formula & space group & case & functional & length of lattice vector a [angstrom] & unit-cell edge length c [angstrom] & ρ_calc [g/cc] & average nearest-neighbor distance ⟨dNN⟩ [angstrom] & shortest O nearest-neighbour distance [angstrom] & longest O bond length in the first coordination shell [angstrom] \\
\hline
tetragonal Sn2CO2 & I-4m2 & at 3 GPa & DFT (PBEsol) & 3.462 & 11.51 & 6.774 & 2.026 & 1.999 & 1.999 \\